Task: estimate the revPBE+SOC result for a sheet of WMoS4 (εyy = +1.5%, other strain components zero, y in-plane and ⊥ shortest lattice vector).
Answer: electron affinity 4.20 eV

Task: estimate the DFT (PBEsol) result for a sheet of WMoS3Se (-1.6% uniaxial strain in its plane, at right angles to a shortest lattice vector) (remark: doubtful).
Answer: electron affinity 4.06 eV

Task: estimate the revPBE result for a sheet of CrFeBr6 (remark: not the ground state).
Answer: electron affinity 5.90 eV

Task: estimate the LAK result for a sheet of SnBiSbTe4.
Answer: electron affinity 4.21 eV

Q: What does DFT (PBEsol) give for a sheet of InTaS2Se2 (remark: doubtful)?
A: The electron affinity is 5.28 eV.

Task: estimate the MS2 result for a sheet of LiGaI4.
Answer: electron affinity 5.06 eV

Q: What does PW91 give for a sheet of Cu2WS2Se2 (remark: doubtful)?
A: The electron affinity is 4.04 eV.

Task: estimate the DFT (r2SCAN) result for a sheet of SbVC2 (biaxial in-plane strain ε = -1.2%) (remark: doubtful).
Answer: electron affinity 5.44 eV